Computed values

## AuSnBi in I4mm
r²SCAN+rVV10 results
formation energy: 0.1 eV per atom

## K8NaLi3P4 in Imm2
MS0 results
remark: doubtful: it includes the strain energy of another functional's geometry
formation energy: -0.4 eV per atom

## MgAgCl3 in P21/m
PET-OMAD-S (machine-learned potential) results
shear modulus (Hill average): 8.66 GPa
Young's modulus (Hill average): 21.46 GPa
energy relative to the R-3 structure: 4.40 meV/atom
Poisson's ratio (Hill average): 0.239
longitudinal speed of sound in a polycrystal: 2.725 km/s
transverse speed of sound in a polycrystal: 1.595 km/s

## RuVCoGa in F-43m
PBEsol+DMFT results
largest lasting moment of a d shell in the paramagnet: 0.615 μB
largest instantaneous moment of a d shell: 1.802 μB
mass enhancement of the quasiparticles: 1.771

## In8As7Sb in P-4m2, +2.4% biaxial strain in the (001) plane
DFT-r2SCAN results
strain normal to the (001) plane: -2.769 %

## Sr3Ga2O6 in I4/mmm
DFT-HSE06 results
theoretical band gap: 2.8 eV

## Ca2Ni2Cu in Immm
SevenNet-l3i5 (machine-learned potential) results
shear modulus (Hill average): 25.52 GPa
Young's modulus (Hill average): 67.70 GPa
Poisson's ratio (Hill average): 0.326
longitudinal speed of sound in a polycrystal: 4.588 km/s
transverse speed of sound in a polycrystal: 2.331 km/s
elastic Debye temperature: 294.3 K

## LaPd4Al3 in C2/m, +2% biaxial strain in the (0001) plane, other dimensions held
DFT-HSE06 results
theoretical band gap: 0.0 eV